Relaxed structures from a DFT study of interstitial H near the interface of SiO2 on the polar faces of Al0.25Ga0.75N

They can include metastable forms and reference structures, such as a clean host or a free molecule. Learned potentials proposed many of the starting structures, and made any amorphous part.

A periodic cell (Al20Ga59H7N75O73Si33, charge -1), relaxed in r2SCAN:
267
Lattice="11.4786 0 0 -0.4415 11.4701 0 0.8757 -0.6175 24.9292" pbc="T T T"
N 2.22 8.896 0.354
N 8.528 7.159 0.486
N 3.276 5.57 0.614
N 5.535 7.963 0.613
N 4.606 10.992 0.597
N 9.391 4.154 0.712
N 0.218 6.446 0.724
N 6.19 4.922 0.753
N 7.79 10.332 0.849
N 1.857 0.398 0.858
N 10.356 1.123 0.947
N 7.206 1.898 0.882
N 1.004 3.369 0.864
N 10.733 9.563 0.857
N 4.131 2.633 0.972
Ga 7.995 5.407 1.249
Ga 10.327 7.691 1.232
Ga 4.062 9.168 1.23
Ga 6.766 0.064 1.345
Ga 3.74 0.787 1.311
Ga 11.158 4.709 1.345
Ga 2.047 7.037 1.276
Ga 7.253 8.512 1.294
Al 1.035 10.052 1.286
Ga 8.995 2.387 1.417
Ga 2.777 3.918 1.404
Al 4.911 6.257 1.366
Al 0.578 1.638 1.469
Ga 5.89 3.184 1.498
Al 9.475 10.85 1.456
H 3.613 7.536 1.814
N 8.023 5.442 3.25
N 10.264 7.709 3.222
N 1.098 9.968 3.208
N 6.77 0.087 3.308
N 3.716 0.844 3.296
N 0.62 1.629 3.335
N 11.155 4.677 3.299
N 5 6.206 3.303
N 1.921 6.983 3.334
N 7.155 8.479 3.258
N 4.113 9.258 3.292
N 9.44 10.786 3.329
N 8.966 2.396 3.365
N 5.901 3.201 3.42
N 2.799 3.987 3.355
Ga 1.947 0.312 3.881
Ga 10.317 1.116 3.937
Ga 4.111 2.647 3.935
Ga 1.025 3.43 3.943
Ga 9.379 4.205 3.923
Al 6.306 4.973 3.918
Al 3.247 5.742 3.917
Ga 0.147 6.467 3.893
Ga 8.503 7.216 3.888
Al 5.412 7.985 3.871
Al 2.383 8.738 3.894
Ga 10.778 9.485 3.865
Ga 7.649 10.265 3.915
Ga 4.572 11.022 3.935
Ga 7.199 1.868 3.965
N 1.932 0.331 5.835
N 6.321 4.964 5.827
N 3.227 5.743 5.831
N 5.413 8.018 5.796
N 2.396 8.732 5.835
N 10.769 9.503 5.822
N 10.312 1.105 5.877
N 7.185 1.832 5.912
N 4.107 2.642 5.889
N 0.988 3.437 5.885
N 9.433 4.206 5.881
N 0.166 6.439 5.883
N 8.515 7.239 5.854
N 7.616 10.303 5.884
N 4.597 11.012 5.914
Al 1.916 6.972 6.42
Al 4.138 9.251 6.45
Ga 9.425 10.772 6.447
Al 6.762 0.084 6.49
Ga 3.695 0.837 6.481
Ga 0.611 1.616 6.471
Ga 8.972 2.392 6.456
Ga 5.89 3.18 6.486
Ga 2.775 3.949 6.457
Al 11.173 4.686 6.46
Ga 8.073 5.456 6.517
Ga 5.006 6.238 6.501
Ga 10.293 7.733 6.463
Ga 7.17 8.499 6.498
Ga 1.051 10.022 6.457
N 1.925 6.951 8.335
N 6.761 0.101 8.393
N 3.667 0.879 8.447
N 0.645 1.57 8.423
N 8.973 2.378 8.383
N 2.806 3.908 8.401
N 11.178 4.655 8.35
N 10.27 7.764 8.418
N 4.177 9.224 8.375
N 1.062 10.087 8.432
N 9.435 10.761 8.393
N 5.861 3.219 8.452
N 8.032 5.436 8.479
N 5.058 6.238 8.51
N 7.131 8.473 8.473
Al 4.114 2.669 8.946
Ga 0.112 6.454 8.939
Ga 2.378 8.752 8.913
Al 1.951 0.361 9.045
Ga 10.305 1.096 8.973
Ga 7.204 1.903 9.027
Ga 1.029 3.382 9.04
Ga 9.411 4.157 9.024
Ga 3.273 5.675 9.031
Ga 7.655 10.273 9.005
Ga 4.559 11.034 9.024
Al 6.317 4.942 9.136
Ga 8.51 7.232 9.11
Ga 10.773 9.528 9.072
Al 5.42 7.999 9.153
N 4.084 2.718 10.789
N 10.299 1.112 10.884
N 9.431 4.094 10.94
N 0.149 6.48 10.869
N 2.359 8.679 10.857
N 7.691 10.282 10.928
N 1.985 0.379 11.002
N 7.255 1.907 10.982
N 0.992 3.3 10.991
N 3.202 5.712 11.027
N 4.532 11.014 11.023
N 6.314 4.922 11.105
N 8.533 7.234 11.056
N 10.822 9.568 11.079
Al 1.873 6.944 11.175
N 5.341 8.07 11.154
Ga 6.791 0.106 11.528
Ga 3.797 0.987 11.492
Ga 11.198 4.665 11.521
Ga 9.431 10.823 11.529
Al 0.548 1.532 11.565
Al 9.019 2.36 11.563
Ga 5.82 3.073 11.586
Ga 1.172 10.04 11.56
Ga 2.746 3.883 11.662
Ga 8.16 5.398 11.668
Ga 10.329 7.731 11.745
Ga 7.217 8.531 11.693
Al 3.942 9.326 11.662
Ga 4.973 6.206 11.803
O 5.089 1.975 13.044
O 2.696 9.732 13.113
O 11.715 0.951 13.186
H 2.796 3.772 13.182
O 6.947 -0.073 13.3
O 9.308 2.123 13.259
O 11.395 5.129 13.264
H 10.54 7.849 13.259
O 8.699 5.25 13.386
O 7.528 8.905 13.465
O 4.994 6.031 13.635
O 9.091 11.028 13.758
Si 10.298 1.073 13.966
Si 7.507 10.401 14.049
Si 10.091 5.23 14.191
O 3.287 7.692 14.644
Si 5.222 2.266 14.651
Si 3.016 9.275 14.686
O 6.399 3.408 14.78
O 4.401 10.046 14.93
Si 4.153 6.351 14.972
O 3.747 2.709 15.152
O 10.166 3.996 15.229
O 10.107 6.546 15.176
O 3.009 5.224 15.256
O 10.634 1.453 15.502
O 5.628 1.015 15.579
O 6.93 10.467 15.572
O 1.168 3.229 15.688
Si 2.704 3.739 15.83
O 1.882 9.549 15.806
O 7.766 5.579 15.898
Si 5.387 10.913 15.873
Si 11.08 2.947 16.015
Si 7.138 4.064 16.075
O 5.062 6.575 16.338
Si 8.959 6.661 16.292
O 8.638 8.257 16.523
O 10.915 9.653 16.639
O 8.152 2.998 16.749
O 5.94 4.261 17.155
Si 0.966 9.398 17.154
O 2.995 3.768 17.397
Si 9.472 9.388 17.354
O 4.906 10.559 17.366
O 10.641 3.058 17.583
O 8.609 10.738 17.636
Si 5.603 5.759 17.672
O 9.483 6.171 17.745
O 1.081 7.942 17.903
Si 9.086 2.961 18.087
O 1.433 10.556 18.209
O 6.935 6.277 18.492
O 4.399 5.632 18.73
Si 3.14 4.604 18.753
O 9.881 8.905 18.848
Si 5.379 -0.456 18.921
O 8.907 1.581 18.886
O 1.835 5.54 18.944
Si 8.447 5.779 18.931
Si 8.48 0.035 18.973
O 4.482 0.889 19.102
O 8.594 4.164 19.071
O 6.904 -0.045 19.178
Si 1.396 7.065 19.264
Si 1.686 -0.366 19.742
O 3.398 3.432 19.82
O 4.466 9.729 19.806
O 2.102 1.181 19.959
O 2.631 7.806 19.992
Si 3.591 1.85 20.084
Si 9.965 9.835 20.188
O 11.186 10.882 20.151
O 8.925 6.504 20.284
O 11.59 6.883 20.251
O 8.658 10.765 20.275
Si 3.274 9.1 20.723
O 2.142 10.254 20.772
Si 10.214 7.12 21.062
O 10.082 8.715 21.322
O 4.356 1.871 21.496
O 5.785 -0.271 22.108
O 3.607 8.656 22.25
Si 5.252 1.148 22.615
O 10.132 6.445 22.555
O 6.191 8.609 23.042
O 5.372 4.191 23.089
O 2.767 4.774 23.199
O 1.467 7.353 23.212
O 11.493 4.285 23.337
O 7.448 6.245 23.338
O 6.434 1.937 23.399
O 10.195 1.925 23.392
O 8.782 4.099 23.405
O 1.535 0.944 23.526
Si 2.604 8.434 23.539
Ga 5.997 10.313 23.539
O 4.739 6.588 23.572
O 8.783 8.324 23.577
O 1.916 9.929 23.566
O 10.327 10.372 23.592
O 7.738 10.885 23.583
O 4.11 0.659 23.734
Ga 6.999 3.743 23.732
Ga 1.22 5.595 23.694
Si 8.989 6.732 23.677
Si 10.212 3.466 23.826
Si 4.222 5.045 23.771
Si 6.208 7.237 23.795
Ga 11.274 0.603 23.898
Si 2.688 -0.035 24.028
Si 8.869 9.859 24.005
H 8.043 1.259 24.785
H 1.895 2.725 24.768
H 11.555 9.037 24.765
H 5.108 2.066 24.889

A periodic cell (Al20Ga59H7N75O73Si33, charge +1), relaxed in r2SCAN:
267
Lattice="11.4786 0 0 -0.4415 11.4701 0 0.8757 -0.6175 24.9292" pbc="T T T"
N 2.251 8.854 0.438
N 8.535 7.138 0.472
N 4.611 11.152 0.576
N 9.42 4.136 0.679
N 6.289 4.811 0.732
N 3.31 5.707 0.73
N 0.186 6.432 0.7
N 5.59 7.733 0.694
N 1.035 3.384 0.844
N 10.715 9.549 0.829
N 7.775 10.305 0.832
N 1.865 0.415 0.851
N 10.37 1.118 0.918
N 7.242 1.864 0.866
N 4.138 2.736 0.94
Ga 10.317 7.686 1.232
Ga 3.702 0.935 1.314
Ga 11.161 4.69 1.341
Ga 8.056 5.377 1.258
Ga 1.933 7.016 1.284
Ga 7.345 8.481 1.323
Ga 3.78 9.637 1.278
Al 0.973 10.082 1.277
Ga 6.803 0.064 1.372
Ga 9.022 2.38 1.411
Ga 2.768 3.976 1.441
Al 5.055 6.007 1.393
H 4.976 8.192 1.366
Al 9.469 10.853 1.438
Al 0.578 1.655 1.457
Ga 5.935 3.116 1.508
N 8.041 5.439 3.242
N 10.279 7.713 3.208
N 4.095 9.235 3.174
N 1.096 9.984 3.185
N 6.778 0.078 3.309
N 3.72 0.859 3.278
N 0.624 1.641 3.317
N 11.175 4.685 3.284
N 5.015 6.198 3.274
N 1.979 7.009 3.259
N 7.169 8.474 3.253
N 9.441 10.789 3.307
N 8.979 2.398 3.35
N 5.915 3.191 3.415
N 2.807 3.993 3.366
Ga 1.942 0.33 3.889
Ga 10.326 1.117 3.943
Ga 9.4 4.201 3.936
Al 6.334 4.959 3.939
Al 3.265 5.741 3.922
Ga 0.164 6.473 3.887
Ga 8.526 7.206 3.91
Al 5.437 7.972 3.868
Al 2.362 8.753 3.893
Ga 10.774 9.495 3.873
Ga 7.666 10.266 3.936
Ga 4.581 11.046 3.94
Ga 7.221 1.868 3.985
Ga 4.124 2.658 3.964
Ga 1.029 3.429 3.96
N 1.941 0.338 5.825
N 6.331 4.97 5.825
N 3.237 5.756 5.815
N 5.412 8.029 5.767
N 2.409 8.741 5.804
N 10.78 9.51 5.813
N 10.323 1.108 5.87
N 7.196 1.834 5.912
N 4.118 2.648 5.892
N 0.998 3.442 5.884
N 9.448 4.211 5.877
N 0.191 6.45 5.852
N 8.528 7.243 5.853
N 7.627 10.306 5.881
N 4.6 11.007 5.885
Al 1.931 6.982 6.432
Al 6.771 0.085 6.501
Ga 3.698 0.842 6.496
Ga 0.619 1.621 6.49
Ga 8.988 2.395 6.473
Ga 5.903 3.184 6.507
Ga 2.783 3.959 6.472
Al 11.188 4.695 6.468
Ga 8.087 5.459 6.534
Ga 5.014 6.244 6.516
Ga 10.31 7.742 6.476
Ga 7.18 8.503 6.509
Al 4.143 9.254 6.465
Ga 1.058 10.032 6.472
Ga 9.437 10.778 6.466
N 11.19 4.669 8.348
N 1.935 6.963 8.325
N 6.766 0.105 8.39
N 3.678 0.885 8.441
N 0.657 1.576 8.426
N 8.984 2.383 8.386
N 2.816 3.92 8.4
N 10.285 7.772 8.416
N 4.183 9.231 8.371
N 1.075 10.094 8.43
N 9.447 10.765 8.395
N 5.871 3.226 8.453
N 8.042 5.443 8.479
N 5.066 6.247 8.503
N 7.138 8.479 8.467
Ga 2.385 8.757 8.938
Ga 10.316 1.1 8.993
Ga 7.215 1.908 9.041
Al 4.122 2.676 8.957
Ga 9.425 4.164 9.036
Ga 3.277 5.687 9.047
Ga 0.127 6.464 8.96
Ga 7.666 10.281 9.019
Ga 4.566 11.043 9.046
Al 1.965 0.369 9.069
Ga 1.037 3.391 9.054
Al 6.326 4.951 9.148
Ga 8.523 7.24 9.119
Ga 10.786 9.538 9.098
Al 5.427 8.009 9.165
N 4.092 2.729 10.789
N 10.308 1.118 10.893
N 9.44 4.103 10.942
N 0.161 6.49 10.88
N 2.368 8.685 10.869
N 7.703 10.29 10.932
N 2.001 0.392 11.014
N 7.261 1.915 10.987
N 0.999 3.309 10.995
N 3.208 5.723 11.028
N 4.539 11.025 11.027
N 6.322 4.932 11.104
N 8.544 7.244 11.056
N 10.838 9.58 11.092
Al 1.881 6.954 11.219
N 5.35 8.08 11.152
Ga 6.802 0.112 11.535
Ga 3.815 1.006 11.537
Ga 11.205 4.672 11.537
Al 0.558 1.539 11.579
Al 9.028 2.368 11.574
Ga 5.825 3.083 11.591
Ga 1.189 10.055 11.604
Ga 9.441 10.831 11.564
Ga 2.755 3.892 11.668
Ga 8.168 5.408 11.674
Ga 7.225 8.539 11.7
Al 3.951 9.338 11.67
Ga 4.981 6.215 11.811
Ga 10.338 7.741 11.76
O 5.068 1.962 13.035
O 2.669 9.769 13.113
O 11.72 0.947 13.194
H 2.805 3.786 13.185
O 6.951 -0.068 13.304
O 9.315 2.127 13.264
O 11.401 5.141 13.273
H 10.544 7.857 13.273
O 8.704 5.257 13.386
O 7.533 8.908 13.467
O 4.987 6.034 13.634
O 9.095 11.03 13.745
Si 10.303 1.077 13.976
Si 7.508 10.403 14.053
Si 10.093 5.236 14.199
Si 5.204 2.269 14.647
O 3.261 7.699 14.595
Si 3.004 9.284 14.682
O 6.384 3.41 14.759
O 4.403 10.037 14.903
Si 4.13 6.364 14.96
O 3.731 2.718 15.143
O 10.154 3.996 15.227
O 2.99 5.234 15.247
O 10.105 6.551 15.182
O 10.628 1.453 15.511
O 5.612 1.015 15.568
O 6.926 10.472 15.573
O 1.152 3.235 15.685
Si 2.686 3.748 15.82
O 1.894 9.558 15.824
O 7.751 5.594 15.888
Si 5.378 10.914 15.853
Si 11.067 2.952 16.021
Si 7.118 4.079 16.056
O 5.031 6.607 16.328
Si 8.947 6.671 16.287
O 8.637 8.27 16.518
O 10.92 9.665 16.643
O 8.125 3.013 16.74
O 5.909 4.284 17.125
Si 0.966 9.401 17.16
Si 9.473 9.397 17.348
O 4.878 10.565 17.343
O 2.975 3.775 17.39
O 10.617 3.067 17.585
O 8.614 10.749 17.631
Si 5.576 5.779 17.651
O 9.46 6.183 17.747
O 1.072 7.937 17.898
Si 9.059 2.972 18.077
O 1.431 10.535 18.246
O 6.905 6.29 18.483
Si 3.123 4.616 18.738
O 4.375 5.649 18.717
O 9.882 8.914 18.848
Si 5.367 -0.451 18.891
O 8.873 1.594 18.881
Si 8.412 5.783 18.918
Si 8.468 0.044 18.957
O 1.815 5.542 18.962
O 4.477 0.895 19.107
O 8.561 4.171 19.068
O 6.893 -0.064 19.166
Si 1.373 7.067 19.257
Si 1.679 -0.366 19.766
O 3.387 3.446 19.812
O 4.45 9.731 19.781
O 2.09 1.185 19.967
O 2.592 7.816 20.013
Si 3.573 1.864 20.061
Si 9.948 9.844 20.184
O 11.188 10.87 20.202
O 8.884 6.501 20.286
O 11.567 6.895 20.254
O 8.65 10.784 20.27
Si 3.265 9.114 20.697
O 2.15 10.278 20.819
Si 10.178 7.128 21.034
O 10.029 8.717 21.325
O 4.331 1.902 21.491
O 5.763 -0.267 22.067
O 3.649 8.661 22.229
O 10.12 6.447 22.544
Si 5.233 1.159 22.571
O 1.552 7.308 23.241
O 5.378 4.173 23.257
O 11.501 4.259 23.282
O 2.77 4.69 23.347
O 6.118 8.656 23.319
O 6.452 1.905 23.354
O 10.183 1.904 23.375
O 8.801 4.114 23.375
O 7.407 6.245 23.383
O 1.536 0.892 23.485
Si 2.676 8.399 23.508
Ga 6.029 10.419 23.507
O 8.219 -0.572 23.55
O 4.686 6.596 23.564
O 8.734 8.302 23.576
O 10.343 10.33 23.612
O 4.123 0.664 23.731
Ga 7.05 3.667 23.709
Ga 1.203 5.561 23.668
Si 8.979 6.713 23.658
O 1.985 9.875 23.654
Si 10.223 3.449 23.788
Si 6.158 7.199 23.834
Ga 11.272 0.581 23.86
Si 4.218 5.053 23.855
Si 2.705 -0.042 24.013
Si 8.87 9.835 23.984
H 1.941 2.759 24.747
H 11.53 9.027 24.737
H 8.084 1.221 24.769
H 5.104 2.16 24.855

A periodic cell (Al20Ga59H7N75O73Si33, charge +1), relaxed in r2SCAN:
267
Lattice="11.4786 0 0 -0.4415 11.4701 0 0.8757 -0.6175 24.9292" pbc="T T T"
N 2.307 8.822 0.441
N 8.502 7.161 0.48
N 4.633 11.047 0.575
N 9.412 4.14 0.674
N 6.273 4.853 0.718
N 3.301 5.697 0.696
N 0.166 6.43 0.693
N 5.436 7.916 0.657
N 1.038 3.381 0.839
N 10.763 9.551 0.84
N 7.794 10.313 0.838
N 1.886 0.402 0.86
N 10.38 1.121 0.919
N 7.233 1.885 0.859
N 4.137 2.681 0.941
Ga 8.051 5.393 1.232
Al 5.057 6.131 1.218
Ga 1.921 7.017 1.243
Ga 10.303 7.702 1.221
Ga 4.104 9.289 1.19
Ga 6.8 0.067 1.34
Ga 3.748 0.83 1.294
Ga 11.16 4.685 1.328
Ga 7.236 8.506 1.287
Al 1.06 10.054 1.274
Al 0.598 1.641 1.447
Ga 9.021 2.377 1.395
Ga 2.788 3.956 1.41
Al 9.496 10.845 1.427
Ga 5.915 3.141 1.478
H 4.217 6.99 2.918
N 8.018 5.464 3.229
N 4.93 6.294 3.211
N 10.286 7.718 3.204
N 7.195 8.498 3.249
N 4.128 9.203 3.219
N 1.115 9.972 3.195
N 6.779 0.089 3.295
N 3.73 0.843 3.274
N 0.627 1.631 3.312
N 8.973 2.407 3.341
N 2.795 3.963 3.35
N 11.168 4.686 3.278
N 1.995 6.996 3.252
N 9.46 10.796 3.303
N 5.896 3.221 3.394
Ga 1.952 0.319 3.878
Ga 10.327 1.123 3.93
Ga 4.117 2.633 3.948
Ga 1.01 3.411 3.949
Ga 9.392 4.207 3.923
Al 6.357 4.944 3.93
Ga 0.157 6.478 3.876
Ga 8.537 7.229 3.899
Al 5.512 8.108 3.938
Al 2.387 8.758 3.894
Ga 10.794 9.501 3.865
Ga 7.688 10.297 3.919
Ga 4.578 11.03 3.92
Ga 7.212 1.875 3.965
Al 3.15 5.665 3.976
N 1.942 0.34 5.822
N 6.312 4.992 5.797
N 3.229 5.748 5.832
N 0.192 6.453 5.846
N 8.531 7.253 5.848
N 5.429 8.037 5.803
N 2.413 8.737 5.814
N 10.783 9.515 5.811
N 10.32 1.117 5.862
N 7.189 1.848 5.896
N 4.114 2.649 5.882
N 0.992 3.444 5.877
N 9.438 4.222 5.866
N 7.63 10.317 5.873
N 4.604 11.008 5.883
Al 1.923 6.991 6.443
Al 6.77 0.094 6.492
Ga 3.7 0.839 6.49
Ga 0.617 1.619 6.484
Ga 8.983 2.401 6.463
Ga 5.894 3.189 6.496
Ga 2.774 3.941 6.483
Al 11.183 4.7 6.461
Ga 8.084 5.473 6.524
Ga 5.009 6.255 6.528
Ga 10.313 7.749 6.472
Ga 7.2 8.519 6.527
Al 4.141 9.265 6.475
Ga 1.061 10.035 6.47
Ga 9.441 10.785 6.46
N 11.187 4.674 8.341
N 1.933 6.966 8.331
N 6.766 0.113 8.384
N 3.678 0.89 8.438
N 0.656 1.579 8.422
N 8.981 2.389 8.377
N 5.868 3.236 8.441
N 2.813 3.92 8.405
N 10.285 7.776 8.414
N 4.182 9.237 8.379
N 1.075 10.098 8.43
N 9.447 10.771 8.391
N 8.036 5.45 8.468
N 5.062 6.252 8.504
N 7.142 8.488 8.476
Ga 2.383 8.762 8.943
Ga 10.314 1.105 8.988
Ga 7.213 1.915 9.036
Al 4.121 2.678 8.957
Ga 9.42 4.169 9.028
Ga 0.124 6.467 8.961
Ga 7.668 10.292 9.021
Ga 4.567 11.05 9.047
Al 1.965 0.373 9.068
Ga 1.03 3.393 9.053
Al 6.324 4.955 9.148
Ga 3.272 5.69 9.053
Ga 8.524 7.245 9.121
Ga 10.786 9.544 9.097
Al 5.427 8.016 9.17
N 4.093 2.733 10.788
N 10.306 1.123 10.888
N 9.437 4.108 10.935
N 0.159 6.494 10.88
N 2.366 8.689 10.874
N 7.703 10.296 10.933
N 2.002 0.397 11.012
N 7.259 1.921 10.982
N 0.996 3.313 10.992
N 3.206 5.726 11.03
N 4.539 11.03 11.028
N 6.321 4.937 11.102
N 8.543 7.248 11.056
N 10.837 9.586 11.092
Al 1.878 6.957 11.224
N 5.349 8.084 11.154
Ga 6.801 0.118 11.536
Ga 3.816 1.011 11.54
Ga 11.201 4.676 11.535
Al 0.557 1.542 11.576
Al 9.027 2.373 11.569
Ga 5.825 3.087 11.594
Ga 1.189 10.061 11.608
Ga 9.441 10.838 11.567
Ga 2.753 3.894 11.668
Ga 8.167 5.412 11.674
Ga 7.225 8.545 11.7
Al 3.949 9.343 11.674
Ga 4.98 6.218 11.815
Ga 10.337 7.746 11.761
O 5.065 1.965 13.035
O 2.667 9.775 13.116
O 11.718 0.947 13.189
H 2.801 3.783 13.185
O 6.952 -0.06 13.305
O 9.317 2.131 13.259
O 11.4 5.143 13.271
H 10.543 7.861 13.274
O 8.704 5.255 13.383
O 7.531 8.914 13.467
O 4.989 6.025 13.635
O 9.095 11.034 13.742
Si 10.303 1.081 13.973
Si 7.507 10.409 14.055
Si 10.093 5.236 14.2
Si 5.203 2.27 14.649
O 3.266 7.698 14.582
Si 3.006 9.282 14.684
O 6.385 3.408 14.758
O 4.407 10.034 14.901
Si 4.132 6.362 14.961
O 3.73 2.722 15.142
O 10.155 3.996 15.225
O 2.989 5.236 15.25
O 10.105 6.551 15.181
O 10.629 1.454 15.508
O 5.606 1.013 15.567
O 6.926 10.477 15.575
O 1.152 3.236 15.687
Si 2.686 3.75 15.826
O 1.902 9.547 15.831
O 7.753 5.593 15.885
Si 5.375 10.912 15.857
Si 11.067 2.952 16.022
Si 7.118 4.079 16.055
O 5.03 6.608 16.329
Si 8.948 6.67 16.289
O 8.641 8.269 16.519
O 10.928 9.656 16.646
O 8.125 3.013 16.738
O 5.908 4.285 17.121
Si 0.973 9.391 17.169
O 4.873 10.56 17.344
O 2.975 3.775 17.395
Si 9.48 9.393 17.35
O 10.615 3.066 17.585
O 8.624 10.748 17.629
Si 5.577 5.779 17.653
O 9.461 6.179 17.747
O 1.077 7.926 17.906
Si 9.056 2.97 18.078
O 1.438 10.526 18.253
O 6.908 6.288 18.482
Si 3.128 4.609 18.747
O 4.378 5.646 18.719
Si 5.369 -0.462 18.896
O 8.869 1.592 18.879
Si 8.415 5.782 18.921
O 9.885 8.91 18.851
Si 8.472 0.039 18.956
O 1.819 5.533 18.976
O 4.485 0.889 19.111
O 8.56 4.169 19.068
O 6.898 -0.079 19.158
Si 1.377 7.06 19.269
Si 1.686 -0.373 19.773
O 3.4 3.437 19.816
O 4.449 9.723 19.784
O 2.097 1.179 19.969
O 2.594 7.811 20.023
Si 3.582 1.855 20.069
Si 9.952 9.841 20.187
O 11.193 10.866 20.203
O 8.889 6.496 20.29
O 11.569 6.887 20.262
O 8.656 10.784 20.269
Si 3.268 9.107 20.711
O 2.154 10.274 20.828
Si 10.18 7.124 21.041
O 10.033 8.714 21.328
O 4.337 1.886 21.5
O 5.797 -0.273 22.058
O 3.65 8.657 22.239
Si 5.251 1.139 22.57
O 10.119 6.45 22.555
O 6.161 8.631 23.125
O 5.365 4.158 23.232
O 1.555 7.303 23.24
O 11.496 4.253 23.274
O 2.757 4.692 23.317
O 6.459 1.904 23.354
O 10.2 1.892 23.378
O 8.796 4.088 23.362
O 7.413 6.236 23.378
O 1.563 0.876 23.494
O 4.7 6.588 23.517
Si 2.699 8.374 23.534
Ga 6.035 10.368 23.496
O 8.219 -0.571 23.563
O 8.734 8.314 23.576
O 10.357 10.328 23.617
O 4.148 0.626 23.728
Ga 7.043 3.67 23.676
Ga 1.192 5.561 23.654
Si 8.971 6.729 23.661
O 1.999 9.85 23.677
Si 10.222 3.439 23.78
Si 4.209 5.057 23.81
Si 6.168 7.229 23.795
Ga 11.296 0.575 23.861
Si 2.727 -0.067 24.025
Si 8.88 9.845 23.99
H 1.937 2.748 24.743
H 11.584 9.029 24.748
H 8.074 1.235 24.762
H 5.099 2.104 24.855
